Computed values

At the transition-state theory on HSE06-D3(BJ)//r2SCAN+rVV10 (no better than guessing on published processes) level, the initial uptake of SiHCl3 with no inhibitor on bare Si(100), with buckled dimers (p(2×2)) versus amorphous Si3N4 with 4.3 NH2 and 4.3 NH per nm² (gas-phase precursor at a pressure of 10 Pa) (remark: r2SCAN+rVV10 missed its lab check on sticking probabilities; first steps on ideal surfaces, not a film's selectivity; one patch of a glass that a learned potential made; the slab has a lower form; this approach missed its lab check on selectivity; uptake on Si3N4 may be too low) shows a log10 of the uptake rate on bare Si over that on Si3N4 (400 °C) of 1.2, a log10 of the uptake rate on bare Si over that on Si3N4 (500 °C) of 1.1 and a log10 of the uptake rate on bare Si over that on Si3N4 (600 °C) of 0.9.